Within hybrid DFT (HSE06), N_Te in Mg3CdTe4 (space group P-43m) (chemically ordered alloy) (remark: spin-orbit coupling matters here, and is left out; a lower state may be missing; a charge may not be stable; the host's gap may be too narrow; not checked against measurements) is found to have a (+1/0) defect level above the top of the valence band of 0.24 eV, a (+1/0) defect level below the bottom of the conduction band of 2.52 eV, a (0/−1) defect level above the top of the valence band of 0.36 eV and a (0/−1) defect level below the bottom of the conduction band of 2.39 eV.
Within DD-r2SCAN, a Mg_Al-Mg_Al pair in corundum (aluminium oxide) (energetically preferred configuration in each charge state) (remark: not checked against measurements) is found to have a (0/−1) defect level above the top of the valence band of 1.87 eV, a shift per unit pressure of the (0/-1) defect level measured from the valence band edge, ET − EV of -3 meV/GPa and a pressure dependence of the (0/-1) level depth below EC, d(EC − ET)/dP of 53 meV/GPa.
Within hybrid DFT (HSE06), an adatom of Hf on free-standing monolayer 1T-HfS2 (remark: such values missed their lab check) is found to have a (0/−1) defect level above the top of the valence band of 1.92 eV, a (0/−1) defect level below the bottom of the conduction band of 0.26 eV, a vacuum-aligned ε(0/-1) of -5.14 eV, a (−1/−2) defect level above the top of the valence band of 2.31 eV, a (−1/−2) defect level below the bottom of the conduction band of -0.13 eV and a vacuum-aligned ε(-1/-2) of -4.74 eV.
Within DD-r2SCAN, a Lu_Hf-Ta_Hf pair in baddeleyite-type hafnium dioxide (energetically preferred configuration in each charge state) (remark: its two charges lie on unlike sites or axes; not checked against measurements) is found to have a (0/−1) defect level above the top of the valence band of 5.22 eV, a shift per unit pressure of the (0/-1) defect level measured from the valence band edge, ET − EV of 21 meV/GPa and a pressure dependence of the (0/-1) level depth below EC, d(EC − ET)/dP of -13 meV/GPa.